Calculated properties

orthorhombic Cu2 I3 K1 (space group #36) by hybrid DFT (HSE06) → calculated energy band gap 3.0 eV
BeV2O6 (space group I-42d) by DFT (r2SCAN) → calculated energy band gap 2.6 eV
tetragonal Co1 Fe1 Sb2 Ti2 (space group #115) by DFT-PBE → calculated energy band gap 0.0 eV
triclinic Cr1 O8 P2 Th1 (space group #2) by r2SCAN+U → calculated energy band gap 2.2 eV